cubic Sc2O3 (Ia-3), Sc vacancy next to the H interstitial, defect charge 0, C1 point symmetry
functional: PBEsol at r²SCAN's lattice
bond length H-O (at the defect): 1.000 Å
distance H···O (to the nearest acceptor that the defect's H faces): 1.913 Å
bond length O-O (at the defect): 1.492 Å